DFT results

## rhombohedral Sr₇Bi₂O₁₂ (01-12) (No. 155), slab: large
the study of adsorption in HSE06+D4 (starting from r2SCAN's structures) results
ΔE_ads of H (HSE06-D4): -1.83 eV

## rhombohedral LiCa₃CoO₆ (11-20) (No. 167)
the study of adsorption in HSE06+D4 (starting from r2SCAN's structures) results
ΔE_ads of H (HSE06-D4): -2.61 eV

## orthorhombic Hf₂TaC₃ (001) (No. 71)
the study of adsorption in HSE06+D4 (starting from r2SCAN's structures) results
ΔE_ads of H (HSE06-D4): -0.19 eV

## Ba19Se21 (P-1), (-213) surface
the study of adsorption in HSE06+D4 (starting from r2SCAN+rVV10's structures) results
ΔE_ads of H (HSE06-D4): 0.48 eV

## K2PdC2 (P-3m1), (10-10) surface, slab: large
the study of adsorption in HSE06+D4 (starting from r2SCAN's structures) results
ΔE_ads of H (HSE06-D4): 0.61 eV

## tetragonal BiCu₃Se₄ (102) (No. 121)
the study of adsorption in HSE06+D4 (starting from r2SCAN's structures) results
ΔE_ads of H (HSE06-D4): -0.32 eV
ΔE_ads of S (HSE06-D4): 0.59 eV
HSE06+D4 adsorption energy difference (H minus S): -0.91 eV

## tetragonal W₂AlSi₃ (001) (No. 99)
the study of adsorption in HSE06+D4 (starting from r2SCAN's structures) results
ΔE_ads of H (HSE06-D4): -0.88 eV
ΔE_ads of N (HSE06-D4): -2.00 eV
HSE06+D4 adsorption energy difference (H minus N): 1.12 eV

## orthorhombic YTiO₂N (010) (No. 19), slab: large
the study of adsorption in HSE06+D4 (starting from r2SCAN's structures) results
ΔE_ads of H (HSE06-D4): -0.51 eV